- MgZr2 (C2/m), (10-11) surface, 8.2 Å film: HSE06 E_vac − EF 3.77 eV
- hexagonal Al3In2RhY3 (P-62m, hexagonal), (10-10) face, 18.5 Å slab: HSE06 E_vac − EF 3.54 eV
- rhombohedral Ba2NiPt (R3m, rhombohedral), (11-20) face, 4.3 Å slab: HSE06 (remark: doubtful) E_vac − EF 2.57 eV
- monoclinic Al5Ni2 (C2/c, monoclinic), (0 0 1) face, 16.5 Å slab: LDA E_vac − EF 4.60 eV